Relaxed structures from a DFT study of interstitial Si in InAl3As4 (P-43m)

They can include metastable forms and reference structures, such as a clean host or a free molecule. Learned potentials proposed many of the starting structures, and made any amorphous part.

A periodic cell (Al18As24In6Si, charge +2), relaxed in r2SCAN:
49
Lattice="-5.7807 -5.7807 5.7807 -5.7807 5.7807 5.7807 -5.7807 0 -11.5614" pbc="T T T"
As -10.067 -1.544 -7.263
As -10.056 4.26 -7.283
As -7.355 1.422 -7.223
Al -8.565 -3.014 -5.894
In -5.756 -0.021 -5.781
Al -8.682 2.889 -5.771
As -10.063 -4.297 -4.284
As -13.044 -1.534 -4.295
Si -10.079 -1.53 -4.307
As -7.286 -1.539 -4.272
As -10.065 1.458 -4.286
Al -2.91 -0.014 -2.905
Al -11.561 2.888 -2.908
Al -11.674 -3.01 -2.791
Al -8.581 0.078 -2.796
As -13.006 1.417 -1.577
As -7.272 -4.307 -1.495
As -10.049 -1.545 -1.506
As -4.302 -1.5 -1.521
As -10.062 4.256 -1.523
As -7.234 1.555 -1.446
Al -8.632 -2.941 0.011
In -11.568 -0.033 0.012
In -5.771 -0.015 0.019
Al -8.676 2.909 0.014
As -10.07 -4.28 1.501
As -13.075 -1.528 1.507
As -7.285 -1.514 1.506
As -10.069 1.493 1.476
As -4.275 1.498 1.52
As -7.292 4.298 1.491
Al -11.54 -2.879 2.896
Al -5.813 -2.936 2.891
Al -14.424 -0.017 2.917
Al -8.7 -0.022 2.86
Al -2.91 -0.029 2.885
Al -11.554 2.835 2.919
Al -5.782 2.92 2.853
As -7.382 1.591 4.182
As -7.314 -4.303 4.26
As -10.042 -1.507 4.286
In -5.926 0.121 5.632
In -5.823 5.761 5.736
Al -8.677 -2.933 5.759
In -11.546 -0.012 5.783
Al -8.714 2.917 5.782
As -10.054 1.501 7.288
As -7.29 4.267 7.284
Al -8.687 -0.028 8.651

A periodic cell (Al18As24In6Si, charge +4), relaxed in r2SCAN:
49
Lattice="-5.7807 -5.7807 5.7807 -5.7807 5.7807 5.7807 -5.7807 0 -11.5614" pbc="T T T"
Al -8.591 -0.11 -8.718
As -9.991 -1.525 -7.292
As -7.128 1.54 -7.309
In -11.4 0.116 -5.905
Al -8.588 -2.845 -5.777
In -11.632 -5.672 -5.678
In -5.595 -0.121 -5.65
Al -8.595 2.953 -5.645
As -12.904 -1.53 -4.252
As -7.236 -1.511 -4.253
As -9.997 1.497 -4.258
As -12.987 4.21 -4.301
As -9.989 -4.247 -4.249
Al -14.451 -2.887 -2.889
Si -11.374 -2.875 -2.879
Al -8.602 -0.002 -2.907
Al -2.85 -0.005 -2.907
Al -11.491 2.892 -2.865
Al -14.38 0.128 -2.848
As -7.21 -4.267 -1.49
As -15.816 -1.474 -1.468
As -10.008 -1.513 -1.506
As -4.199 -1.513 -1.524
As -12.983 1.527 -1.457
As -7.261 1.517 -1.508
As -9.989 4.268 -1.514
In -5.855 -0.13 -0.136
Al -8.602 -2.934 0.003
In -11.508 0.001 0.024
Al -8.631 2.872 0.013
As -10.006 -4.245 1.524
As -7.247 -1.517 1.513
As -9.999 1.49 1.499
As -4.251 1.477 1.477
As -7.263 4.296 1.475
As -12.993 -1.454 1.556
Al -5.701 -2.891 2.843
Al -11.514 -2.895 2.917
Al -8.644 -0.024 2.868
Al -11.492 2.863 2.89
Al -5.882 2.895 2.886
Al -14.377 0.016 2.962
As -7.201 -4.288 4.213
As -10.009 -1.496 4.282
As -7.293 1.475 4.28
Al -8.606 -2.924 5.653
In -11.516 -0.011 5.775
Al -8.646 2.88 5.769
As -9.999 1.486 7.26

A periodic cell (Al18As24In6Si), relaxed in r2SCAN:
49
Lattice="-5.7807 -5.7807 5.7807 -5.7807 5.7807 5.7807 -5.7807 0 -11.5614" pbc="T T T"
As -7.304 1.515 -7.43
In -5.484 0.184 -6.123
Al -8.6 -2.693 -5.87
Al -8.71 2.784 -5.906
In -11.514 -5.745 -5.736
As -7.165 -1.298 -4.451
As -10.125 -3.919 -4.42
As -10.09 1.463 -4.354
Al -5.737 -2.672 -3.007
Al -8.656 0.002 -2.967
Al -11.715 2.683 -2.968
Al -11.647 -2.722 -2.931
Al -2.815 0.039 -2.888
Al -5.729 2.769 -2.914
Al -8.746 4.813 -2.862
Si -9.303 -4.579 -2.285
As -7.178 -3.889 -1.469
As -10.095 -1.391 -1.522
As -4.223 -1.423 -1.528
As -13.242 1.449 -1.524
As -7.278 1.458 -1.522
As -10.279 3.74 -1.352
Al -8.694 -2.722 0.04
In -5.773 -0.007 -0.003
In -11.626 0.091 -0.012
Al -8.657 2.698 0.094
As -12.947 -1.76 1.322
As -7.314 4.287 1.441
As -9.957 -4.275 1.488
As -4.3 1.541 1.467
As -7.308 -1.4 1.565
As -10.119 1.461 1.602
Al -2.912 0.024 2.796
Al -5.824 2.906 2.849
Al -5.809 -2.848 2.863
Al -8.716 0.008 2.967
As -4.286 -1.446 4.178
As -7.246 -4.24 4.303
As -10.115 -1.525 4.261
As -7.323 1.546 4.259
As -4.335 4.267 4.259
In -11.651 0.045 5.67
In -5.819 -0.007 5.697
Al -8.701 -2.862 5.766
Al -8.69 2.924 5.752
As -7.39 -1.395 7.232
As -10.146 1.544 7.21
As -7.28 4.274 7.266
Al -8.829 0.01 8.614

A periodic cell (Al18As24In6Si, charge -2), relaxed in r2SCAN with forces of up to 0.12 eV/Å left:
49
Lattice="-5.7807 -5.7807 5.7807 -5.7807 5.7807 5.7807 -5.7807 0 -11.5614" pbc="T T T"
As -7.647 1.349 -7.12
Al -8.463 -2.891 -5.88
In -5.716 0.088 -5.912
Al -8.893 2.958 -5.799
In -11.327 -0.543 -5.218
In -11.996 -5.14 -5.141
As -9.554 -4.357 -4.341
As -7.145 -1.441 -4.343
As -10.049 1.509 -4.214
Si -10.542 -2.421 -3.375
Al -12.726 -3.273 -3.326
Al -2.89 -0.048 -2.926
Al -8.492 0.099 -2.932
Al -11.558 2.877 -2.921
As -12.986 1.43 -1.592
As -10.008 4.279 -1.565
As -4.235 -1.546 -1.507
As -7.15 1.578 -1.521
As -9.691 -1.401 -1.437
In -11.5 -0.068 -0.08
Al -8.511 -2.922 0.03
In -5.757 -0.027 -0.005
Al -8.634 2.898 -0.037
As -9.99 -4.288 1.435
As -13.015 -1.605 1.38
As -7.279 -1.455 1.536
As -10.022 1.496 1.453
As -4.343 1.495 1.545
As -7.27 4.232 1.513
As -1.558 -1.552 1.557
Al -11.503 -2.883 2.776
Al -11.511 2.891 2.849
Al -5.879 -2.886 2.921
Al -14.226 -0.103 2.899
Al -3.051 -0.129 2.918
Al -8.611 0.086 2.933
Al -5.815 2.883 3.042
As -10.114 -1.459 4.145
As -7.384 -4.28 4.224
As -4.333 -1.653 4.316
As -12.947 1.469 4.291
As -7.149 1.345 4.44
As -4.572 4.468 4.508
Al -8.858 -2.925 5.669
In -11.492 -0.044 5.834
Al -8.6 2.812 5.767
As -7.909 -1.312 7.175
As -10.148 1.606 7.306
Al -8.965 0.079 8.814

A periodic cell (Al18As24In6Si, charge -1, atomic moments summing to 0.3 μB), relaxed in r2SCAN with forces of up to 0.10 eV/Å left:
49
Lattice="-5.7807 -5.7807 5.7807 -5.7807 5.7807 5.7807 -5.7807 0 -11.5614" pbc="T T T"
As -7.316 1.521 -7.446
In -5.285 0.324 -6.32
Al -8.714 2.771 -5.893
Al -8.594 -2.68 -5.85
In -11.5 -5.75 -5.704
As -7.126 -1.23 -4.521
As -10.125 -3.91 -4.381
As -10.101 1.444 -4.352
Al -5.743 -2.606 -3.042
Al -8.643 -0.027 -2.978
Al -11.708 2.686 -2.964
Al -11.682 -2.697 -2.934
Al -2.792 0.036 -2.871
Al -5.734 2.771 -2.935
Al -8.33 4.668 -2.505
Si -9.163 -4.709 -2.382
As -7.227 -3.708 -1.463
As -10.116 -1.385 -1.512
As -4.215 -1.412 -1.521
As -13.273 1.458 -1.542
As -7.301 1.47 -1.519
As -10.283 3.739 -1.363
In -5.787 0.002 -0.016
In -11.666 0.086 -0.014
Al -8.722 -2.647 0.115
Al -8.705 2.703 0.112
As -12.938 -1.798 1.287
As -9.933 -4.283 1.504
As -4.306 1.533 1.478
As -7.328 4.259 1.472
As -7.299 -1.356 1.608
As -10.16 1.447 1.623
Al -5.806 -2.876 2.848
Al -2.91 0.012 2.796
Al -5.825 2.902 2.867
Al -8.737 0.023 2.998
As -4.292 -1.462 4.17
As -7.237 -4.242 4.329
As -10.109 -1.547 4.261
As -7.337 1.557 4.279
As -4.337 4.263 4.272
In -11.88 -0.04 5.461
In -5.824 -0.013 5.686
Al -8.708 -2.865 5.78
Al -8.74 2.895 5.78
As -10.257 1.468 7.134
As -7.411 -1.374 7.23
As -7.296 4.256 7.262
Al -8.886 0.032 8.594

A periodic cell (Al18As24In6Si, charge +1, atomic moments summing to 0.4 μB), relaxed in r2SCAN with forces of up to 0.25 eV/Å left:
49
Lattice="-5.7807 -5.7807 5.7807 -5.7807 5.7807 5.7807 -5.7807 0 -11.5614" pbc="T T T"
As -7.345 1.449 -7.258
Al -8.633 -2.93 -5.96
In -5.804 -0.022 -5.773
Al -8.688 2.877 -5.766
Si -10.009 -1.645 -4.354
As -10.048 -4.303 -4.265
As -10.064 1.446 -4.291
As -13.031 4.272 -4.305
As -7.288 -1.553 -4.238
As -4.316 1.46 -4.239
Al -2.904 -0.026 -2.879
Al -11.553 2.872 -2.913
Al -5.797 2.878 -2.872
Al -11.603 -2.93 -2.758
Al -8.675 -0.004 -2.768
As -13.016 1.431 -1.554
As -7.305 -4.286 -1.453
As -15.819 -1.516 -1.514
As -4.285 -1.506 -1.482
As -7.292 1.525 -1.458
As -10.085 4.251 -1.494
As -10.072 -1.536 -1.35
In -5.785 0 0.01
Al -8.692 2.899 0.028
Al -8.678 -2.935 0.089
In -11.595 -0.008 0.09
As -13.11 -1.53 1.541
As -7.293 -1.5 1.504
As -10.082 1.523 1.527
As -4.272 1.539 1.466
As -7.294 4.29 1.498
Al -5.794 -2.927 2.808
Al -2.887 0.012 2.793
Al -8.694 -0.005 2.867
Al -5.771 2.916 2.853
Al -14.446 -0.017 2.955
Al -11.567 2.856 2.965
As -4.279 -1.51 4.1
As -7.286 -4.278 4.235
As -7.332 1.56 4.201
As -10.055 -1.508 4.254
In -5.837 0.045 5.604
Al -8.664 -2.899 5.73
In -11.554 -0.027 5.768
Al -8.672 2.898 5.781
As -7.248 -1.536 7.244
As -10.034 1.47 7.254
Al -8.657 -0.034 8.634
In -11.572 0.004 11.501

A periodic cell (Al18As24In6Si, charge +3, atomic moments summing to 0.5 μB), relaxed in r2SCAN:
49
Lattice="-5.7807 -5.7807 5.7807 -5.7807 5.7807 5.7807 -5.7807 0 -11.5614" pbc="T T T"
Al -8.612 -0.108 -8.69
As -10.001 -1.549 -7.288
As -7.154 1.517 -7.289
In -11.393 0.079 -5.86
Al -8.59 -2.858 -5.774
In -11.623 -5.673 -5.682
In -5.606 -0.092 -5.705
Al -8.599 2.933 -5.661
As -12.933 -1.5 -4.263
As -7.226 -1.5 -4.271
As -12.997 4.224 -4.29
As -9.98 -4.261 -4.247
As -9.99 1.51 -4.246
Si -11.38 -2.874 -2.876
Al -8.59 0.003 -2.905
Al -2.849 -0.007 -2.903
Al -14.393 0.126 -2.866
Al -11.496 2.895 -2.868
As -7.215 -4.265 -1.496
As -15.821 -1.456 -1.457
As -9.987 -1.503 -1.502
As -4.193 -1.527 -1.527
As -12.987 1.526 -1.465
As -7.237 1.503 -1.506
As -9.972 4.254 -1.519
In -5.824 -0.129 -0.113
Al -8.606 -2.93 0.007
In -11.499 0.001 0.011
Al -8.614 2.868 0.006
As -10.002 -4.262 1.521
As -12.985 -1.465 1.539
As -7.251 -1.516 1.512
As -9.994 1.497 1.494
As -4.268 1.466 1.468
As -7.254 4.298 1.478
Al -11.511 -2.899 2.902
Al -5.725 -2.892 2.86
Al -14.368 0.004 2.948
Al -8.637 -0.011 2.87
Al -11.496 2.872 2.88
Al -5.868 2.893 2.895
Al -2.896 2.89 2.89
As -7.225 -4.277 4.234
As -10.02 -1.486 4.262
As -7.269 1.465 4.294
Al -8.623 -2.893 5.669
In -11.512 -0.003 5.772
Al -8.632 2.877 5.771
As -10.014 1.509 7.261

A periodic cell (Al18As24In6Si, charge +3, atomic moments summing to 0.5 μB), relaxed in r2SCAN:
49
Lattice="-5.7807 -5.7807 5.7807 -5.7807 5.7807 5.7807 -5.7807 0 -11.5614" pbc="T T T"
As -7.374 1.457 -7.302
Al -8.71 -2.906 -5.944
In -5.705 0.078 -5.912
Al -8.732 2.863 -5.814
As -10.096 -4.317 -4.309
As -7.301 -1.519 -4.314
As -10.116 1.493 -4.33
Al -11.74 -2.911 -2.925
Si -8.694 -2.92 -2.919
Al -2.903 -0.03 -2.896
Al -8.702 0.116 -2.917
Al -11.6 2.863 -2.942
Al -5.808 2.866 -2.891
As -13.09 1.464 -1.575
As -7.304 -4.317 -1.523
As -10.097 -1.524 -1.525
As -4.27 -1.511 -1.496
As -7.287 1.493 -1.502
As -10.099 4.185 -1.514
In -5.794 -0.029 -0.014
Al -8.67 2.862 -0.016
Al -8.694 -2.906 0.111
In -11.688 0.072 0.069
As -10.094 -4.314 1.527
As -13.083 -1.587 1.46
As -7.287 -1.509 1.503
As -1.548 -1.532 1.5
As -10.032 1.455 1.47
As -4.311 1.484 1.473
As -7.331 4.249 1.496
Al -2.952 -0.027 2.838
Al -5.812 -2.928 2.864
Al -14.484 -0.162 2.866
Al -8.668 -0.027 2.889
Al -5.811 2.847 2.862
Al -11.443 2.872 2.872
As -7.32 -4.283 4.248
As -10.068 -1.538 4.224
As -4.332 -1.511 4.221
As -4.287 4.243 4.227
As -7.309 1.485 4.255
In -5.92 5.638 5.64
In -5.822 -0.029 5.736
Al -8.716 -2.931 5.757
Al -8.684 2.85 5.756
In -11.472 -0.142 5.863
As -7.346 -1.508 7.223
As -10.081 1.499 7.265
Al -8.717 -0.031 8.624

A periodic cell (Al18As24In6Si, charge +2), relaxed in r2SCAN with forces of up to 0.10 eV/Å left:
49
Lattice="-5.7807 -5.7807 5.7807 -5.7807 5.7807 5.7807 -5.7807 0 -11.5614" pbc="T T T"
As -7.262 1.491 -7.354
Al -8.687 2.877 -5.859
Al -8.67 -2.896 -5.85
In -5.884 -0.117 -5.724
As -10.071 -4.301 -4.338
As -7.349 -1.582 -4.259
As -10.053 1.503 -4.332
Al -11.702 -2.782 -3.067
Al -11.569 2.886 -2.961
Al -8.661 0.026 -2.949
Al -2.863 -0.013 -2.939
Si -10.038 -4.226 -1.621
As -10.056 -1.511 -1.565
As -4.279 -1.493 -1.561
As -13.062 1.499 -1.556
As -7.277 1.498 -1.553
As -10.056 4.286 -1.562
As -7.273 -4.292 -1.545
In -11.581 0.013 -0.04
In -5.743 0.027 -0.047
Al -8.65 2.891 -0.049
Al -8.566 -2.805 0.071
As -10.05 -4.296 1.435
As -13.012 -1.587 1.391
As -10.057 1.502 1.434
As -7.223 -1.429 1.518
As -4.256 1.524 1.468
As -7.288 4.253 1.467
Al -14.351 -0.123 2.747
Al -11.547 -2.911 2.846
Al -2.893 -0.02 2.817
Al -11.53 2.886 2.842
Al -5.773 2.892 2.846
Al -5.766 -2.888 2.863
Al -8.671 0.039 2.857
As -7.285 -4.266 4.23
As -10.061 -1.498 4.196
As -4.269 -1.498 4.242
As -7.29 1.535 4.224
Al -8.696 -2.889 5.705
In -5.777 0.036 5.694
Al -8.687 2.891 5.72
In -5.843 5.719 5.718
In -11.553 -0.062 5.771
As -7.364 -1.413 7.155
As -10.088 1.526 7.215
As -7.309 4.247 7.241
Al -8.71 0.045 8.614
As -10.047 -1.49 10.003

A periodic cell (Al18As24In6Si, charge +2), relaxed in r2SCAN with forces of up to 0.19 eV/Å left:
49
Lattice="-5.7807 -5.7807 5.7807 -5.7807 5.7807 5.7807 -5.7807 0 -11.5614" pbc="T T T"
As -7.237 -1.415 -10.045
Al -8.701 0.054 -8.578
As -10.04 -1.48 -7.247
As -7.214 1.499 -7.203
Al -8.654 -2.834 -5.757
In -11.498 0.076 -5.779
In -5.72 -0.018 -5.687
Al -8.587 2.878 -5.697
Si -12.761 -4.435 -4.513
As -10.09 -4.261 -4.26
As -12.996 -1.449 -4.279
As -7.3 -1.474 -4.217
As -10.039 1.55 -4.228
Al -5.787 -2.868 -2.859
Al -14.378 0.087 -2.915
Al -2.903 0.006 -2.821
Al -8.645 0.062 -2.831
Al -11.513 2.947 -2.826
Al -11.518 -2.769 -2.745
As -15.611 -1.658 -1.663
As -7.308 -4.225 -1.476
As -4.285 -1.492 -1.476
As -13.052 1.561 -1.476
As -10.002 -1.425 -1.414
As -7.262 1.551 -1.445
As -10.022 4.295 -1.437
In -17.053 -0.263 -0.221
In -5.805 -0.027 0.014
In -11.537 0.073 0.049
Al -8.664 -2.866 0.07
Al -8.636 2.927 0.062
As -13.047 -1.442 1.537
As -4.29 1.503 1.494
As -10.038 1.563 1.549
As -10.039 -4.238 1.586
As -7.287 -1.49 1.582
As -7.26 4.348 1.552
Al -11.564 -2.847 2.937
Al -5.743 -2.846 2.936
Al -8.66 0.061 2.921
Al -5.8 2.887 2.867
Al -14.448 0.001 2.965
As -10.079 -1.416 4.282
As -7.262 1.547 4.316
As -7.237 -4.26 4.385
Al -8.755 -2.761 5.799
In -11.566 0.074 5.806
Al -8.667 2.944 5.785
As -10.032 1.561 7.316

A periodic cell (Al18As24In6Si, charge +1, atomic moments summing to 0.4 μB), relaxed in r2SCAN with forces of up to 0.14 eV/Å left:
49
Lattice="-5.7807 -5.7807 5.7807 -5.7807 5.7807 5.7807 -5.7807 0 -11.5614" pbc="T T T"
As -10.047 -1.492 -7.288
As -7.307 1.54 -7.349
Al -8.668 -2.92 -5.862
In -5.799 0.008 -5.912
Al -8.69 2.921 -5.852
As -10.071 -4.285 -4.359
As -7.292 -1.505 -4.412
As -10.099 1.56 -4.37
As -4.401 1.411 -4.206
Al -11.6 -2.923 -3.015
Al -8.723 0.055 -3.043
Al -2.925 -0.036 -2.856
Al -11.584 2.896 -2.933
Al -5.85 2.9 -2.873
As -10.114 -1.525 -1.611
As -13.048 1.472 -1.556
As -10.056 4.263 -1.562
As -7.336 -4.313 -1.541
Si -7.609 -1.771 -1.469
As -4.314 -1.537 -1.485
As -7.338 1.48 -1.515
In -11.557 0.002 -0.013
Al -8.694 2.903 -0.03
In -5.808 -0.004 0.059
Al -8.711 -2.967 0.315
As -13.076 -1.516 1.458
As -1.534 -1.484 1.506
As -10.029 1.476 1.47
As -4.311 1.532 1.508
As -7.333 4.288 1.489
As -7.283 -1.485 1.699
Al -14.502 -0.015 2.798
Al -11.537 2.879 2.785
Al -2.922 0.018 2.867
Al -5.82 2.911 2.879
Al -5.774 -2.91 2.978
Al -8.705 0.033 2.972
As -7.34 -4.288 4.287
As -10.126 -1.492 4.279
As -7.314 1.55 4.294
In -5.807 0.002 5.737
Al -8.724 -2.882 5.766
In -11.564 0.019 5.835
Al -8.692 2.9 5.81
In -5.821 5.759 5.75
As -7.318 -1.493 7.232
As -10.075 1.529 7.312
Al -8.685 -0.009 8.639
As -10.085 -1.484 10.014

A periodic cell (Al18As24In6Si, charge +1, atomic moments summing to 0.4 μB), relaxed in r2SCAN with forces of up to 0.16 eV/Å left:
49
Lattice="-5.7807 -5.7807 5.7807 -5.7807 5.7807 5.7807 -5.7807 0 -11.5614" pbc="T T T"
Al -8.518 -0.039 -8.664
As -7.241 1.551 -7.293
Al -8.647 -2.859 -5.796
In -11.459 0.007 -5.839
In -5.775 0.043 -5.77
Al -8.599 2.917 -5.762
As -10.041 -4.23 -4.305
As -7.285 -1.468 -4.284
As -13.005 -1.431 -4.311
As -10.015 1.527 -4.308
As -13.006 4.25 -4.326
Al -5.838 -2.861 -2.865
Al -11.526 -2.847 -2.91
Al -8.667 0.02 -2.895
Al -14.374 0.076 -2.928
Al -11.531 2.889 -2.94
Al -5.816 2.909 -2.881
Al -2.986 0.075 -2.829
As -10.115 4.355 -1.579
As -7.302 -4.273 -1.467
As -10.036 -1.482 -1.507
As -4.337 -1.469 -1.489
As -7.318 1.548 -1.503
As -13.023 1.556 -1.517
As -15.699 -1.383 -1.444
Al -8.81 2.963 -0.083
Al -8.677 -2.864 0.018
In -11.578 -0.007 -0.034
In -5.789 0.076 0.043
As -10.083 -4.222 1.519
As -13.055 -1.456 1.527
As -7.294 -1.482 1.524
As -4.014 1.442 1.455
As -10.143 1.533 1.516
As -7.414 4.38 1.509
Si -7.27 1.97 1.859
Al -5.761 -2.87 2.862
Al -8.764 -0.041 2.921
Al -14.457 0.056 2.872
Al -5.331 2.883 2.934
As -7.246 -4.257 4.239
As -4.217 -1.499 4.216
As -10.079 -1.559 4.319
As -7.341 1.541 4.313
In -5.776 -5.736 5.777
Al -8.554 -2.854 5.755
In -11.538 0.001 5.77
Al -8.73 2.963 5.785
As -10.052 1.519 7.269

A periodic cell (Al18As24In6Si), relaxed in r2SCAN:
49
Lattice="-5.7807 -5.7807 5.7807 -5.7807 5.7807 5.7807 -5.7807 0 -11.5614" pbc="T T T"
As -7.233 1.496 -7.379
As -9.893 -1.516 -7.196
In -5.703 -0.019 -5.924
Al -8.617 2.907 -5.904
Al -8.521 -2.939 -5.79
In -11.512 -0.032 -5.81
As -9.993 -4.356 -4.392
As -7.133 -1.522 -4.371
As -10.008 1.574 -4.42
As -13.022 4.245 -4.262
As -4.342 1.32 -4.108
Al -11.609 -3.01 -3.141
Al -8.597 0.06 -3.127
Al -14.398 -0.053 -2.92
Al -11.507 2.838 -2.928
Al -5.79 2.887 -2.853
Al -2.878 -0.144 -2.786
As -10.27 -1.348 -1.998
As -9.993 4.202 -1.564
As -12.986 1.433 -1.544
As -7.274 1.451 -1.538
As -4.256 -1.637 -1.449
As -8.13 -2.111 -1.244
In -5.861 -0.157 -0.017
In -11.467 -0.074 -0.044
Al -8.608 2.853 -0.038
Al -8.324 -3.204 0.782
As -13.003 -1.569 1.426
As -9.922 1.403 1.427
As -4.302 1.42 1.449
As -7.276 4.237 1.51
As -7.05 -1.501 1.921
Al -14.432 -0.084 2.805
Al -11.441 2.781 2.813
Al -5.758 2.831 2.845
Al -2.865 -0.022 2.852
Al -8.654 -0.009 3.003
Al -5.588 -2.971 3.118
Si -13.076 1.475 4.082
As -7.294 -4.327 4.306
As -10.161 -1.44 4.326
As -7.246 1.51 4.313
Al -8.756 -2.913 5.74
In -5.763 5.694 5.736
In -11.691 0.156 5.849
Al -8.629 2.845 5.844
As -7.318 -1.538 7.17
As -10.009 1.476 7.345
As -10.034 -1.535 9.97

A periodic cell (Al18As24In6Si), relaxed in r2SCAN:
49
Lattice="-5.7807 -5.7807 5.7807 -5.7807 5.7807 5.7807 -5.7807 0 -11.5614" pbc="T T T"
Al -8.634 -0.012 -8.654
As -7.204 1.47 -7.275
Al -8.637 -2.929 -5.907
In -5.702 -0.039 -5.765
Al -8.542 2.904 -5.782
As -10.027 -4.213 -4.353
As -7.211 -1.655 -4.405
As -10.011 1.492 -4.377
As -13.02 -1.496 -4.23
Al -8.674 -0.167 -3.155
Al -11.593 2.879 -3.078
Al -11.514 -2.896 -2.878
Al -14.425 -0.013 -2.884
Al -5.783 -2.83 -2.755
Al -3.008 0.075 -2.632
As -7.125 1.273 -2.038
As -10.157 4.417 -1.831
As -12.991 1.508 -1.592
As -7.278 -4.317 -1.484
As -9.975 -1.505 -1.538
As -15.733 -1.482 -1.407
As -4.476 -1.363 -1.284
Al -8.593 2.845 -1.005
In -11.407 0.109 -0.068
Al -8.608 -2.893 -0.012
In -17.326 0.006 0.004
In -6.136 0.377 0.258
Si -7.943 2.365 1.157
As -1.554 -1.495 1.433
As -12.926 -1.422 1.429
As -9.942 -4.312 1.46
As -7.349 -1.517 1.583
As -4.239 1.537 1.626
As -10.069 1.46 1.774
As -7.2 4.445 1.975
Al -11.435 -2.875 2.741
Al -14.38 0.087 2.738
Al -5.795 -2.901 2.895
Al -8.737 -0.12 3.085
Al -5.709 2.876 3.092
As -4.265 -1.511 4.241
As -7.285 -4.208 4.372
As -10.142 -1.625 4.426
As -7.345 1.491 4.364
In -5.78 -0.028 5.759
Al -8.784 2.915 5.778
Al -8.654 -2.895 5.908
In -11.645 -0.061 5.882
As -10.079 1.471 7.313

A periodic cell (Al18As24In6Si, charge -2), relaxed in r2SCAN with forces of up to 0.18 eV/Å left:
49
Lattice="-5.7807 -5.7807 5.7807 -5.7807 5.7807 5.7807 -5.7807 0 -11.5614" pbc="T T T"
As -7.307 1.725 -7.488
Al -8.571 -2.747 -5.856
In -5.892 0.236 -5.891
In -11.51 -5.694 -5.808
In -11.388 0.055 -5.806
Al -8.656 2.973 -5.831
Si -7.794 -0.831 -4.655
As -9.986 -4.142 -4.362
As -10.06 1.674 -4.261
Al -11.505 -2.746 -3.001
Al -2.945 0.047 -2.868
Al -5.863 2.927 -2.857
Al -11.595 3.02 -2.914
Al -8.71 0.197 -2.745
As -13.075 1.513 -1.624
As -10.109 4.48 -1.583
As -10.103 -1.41 -1.47
As -7.329 -4.281 -1.436
As -4.272 -1.455 -1.418
As -7.43 1.729 -1.335
Al -8.748 -2.853 0.002
In -5.873 0.095 -0.022
In -11.565 0.183 0.086
Al -9.071 3.05 0.192
As -11.93 3.225 1.038
As -7.222 -1.588 1.446
As -10.12 -4.223 1.53
As -13.062 -1.432 1.48
As -1.506 -1.399 1.463
As -4.317 1.561 1.482
As -7.395 4.302 1.556
As -9.77 1.221 1.703
Al -5.753 -2.925 2.806
Al -14.452 0.094 2.813
Al -2.909 0.079 2.844
Al -5.827 2.931 2.882
Al -8.45 -0.209 3.029
Al -11.27 2.577 3.143
As -4.286 -1.503 4.13
As -7.287 -4.241 4.247
As -10.073 -1.535 4.321
As -7.225 1.513 4.322
Al -8.661 -2.886 5.777
In -11.631 -0.047 5.811
Al -8.64 2.928 5.799
As -7.231 -1.437 7.149
As -10.041 1.472 7.225
Al -8.621 -0.008 8.567
As -10.064 -1.442 9.994

A periodic cell (Al18As24In6Si, charge +3, atomic moments summing to 0.5 μB), relaxed in r2SCAN:
49
Lattice="-5.7807 -5.7807 5.7807 -5.7807 5.7807 5.7807 -5.7807 0 -11.5614" pbc="T T T"
As -10.04 -1.536 -7.287
As -7.28 1.463 -7.315
Al -8.678 2.874 -5.898
Al -8.702 -2.916 -5.771
In -5.883 0.076 -5.663
As -10.088 -4.286 -4.289
As -7.272 -1.586 -4.276
As -10.068 1.467 -4.265
As -13.081 -1.533 -4.232
Al -11.568 -2.918 -2.896
Al -8.676 -0.161 -2.872
Al -11.713 2.869 -2.88
Si -8.67 2.86 -2.862
Al -2.86 -0.026 -2.843
As -7.259 -4.291 -1.457
As -10.069 -1.593 -1.468
As -4.262 -1.536 -1.51
As -13.126 1.457 -1.477
As -7.275 1.463 -1.478
As -10.069 4.26 -1.48
In -11.462 0.076 -0.083
Al -8.643 -2.921 0.028
In -5.664 -0.143 0.134
Al -8.666 2.874 0.158
As -10.004 -4.326 1.516
As -13.057 -1.518 1.512
As -7.308 -1.532 1.543
As -1.538 -1.509 1.487
As -4.271 1.504 1.53
As -7.26 4.274 1.55
As -10.068 1.467 1.573
Al -11.416 -2.906 2.914
Al -5.784 -2.93 2.91
Al -8.656 -0.028 2.933
Al -2.91 -0.032 2.888
Al -14.453 0.119 2.903
Al -11.561 2.865 2.936
Al -5.786 2.854 2.911
As -7.28 -4.295 4.301
As -10.026 -1.511 4.329
As -7.293 1.5 4.296
As -4.303 4.268 4.266
In -5.892 -0.142 5.689
Al -8.655 -2.928 5.8
In -11.547 -0.028 5.813
Al -8.692 2.852 5.803
In -5.793 5.749 5.781
As -10.066 1.485 7.303
Al -8.704 -0.028 8.664

A periodic cell (Al18As24In6Si, charge +2), relaxed in r2SCAN with forces of up to 0.12 eV/Å left:
49
Lattice="-5.7807 -5.7807 5.7807 -5.7807 5.7807 5.7807 -5.7807 0 -11.5614" pbc="T T T"
As -7.264 -1.424 -10.021
As -7.325 1.539 -7.308
Al -8.72 -2.889 -5.834
In -5.816 0.042 -5.831
Al -8.722 2.901 -5.818
As -7.392 -1.42 -4.371
As -10.058 -4.253 -4.281
As -10.112 1.53 -4.318
Al -5.915 -2.777 -3.045
Al -11.583 -2.891 -2.905
Al -8.737 0.046 -2.92
Al -2.949 0.032 -2.884
Al -11.58 2.902 -2.901
Al -5.833 2.902 -2.93
As -7.278 -4.276 -1.519
As -10.073 -1.497 -1.536
As -4.346 -1.503 -1.499
As -13.104 1.518 -1.545
As -7.322 1.513 -1.527
As -10.085 4.299 -1.516
In -11.649 -0.049 -0.054
Al -8.719 -2.878 -0.018
In -5.86 0.03 0.011
Al -8.743 2.868 -0.048
As -10.092 -4.271 1.49
As -13.119 -1.521 1.473
As -7.31 -1.536 1.466
As -10.133 1.481 1.462
As -4.318 1.512 1.474
As -7.452 4.147 1.615
Al -14.473 -0.018 2.843
Al -8.651 -0.036 2.815
Al -5.829 -2.89 2.866
Al -2.927 0.043 2.886
Al -5.784 2.871 2.909
As -4.309 -1.507 4.217
As -7.321 -4.274 4.261
As -10.109 -1.477 4.271
As -7.303 1.485 4.293
Si -10.239 1.489 4.371
In -5.779 -5.743 5.767
Al -8.689 -2.881 5.775
In -5.79 -0.055 5.791
Al -8.589 2.991 5.846
In -11.778 -0.207 5.934
As -10.111 1.494 7.213
As -7.308 -1.522 7.272
Al -8.678 -0.012 8.627
As -10.094 -1.473 10.025
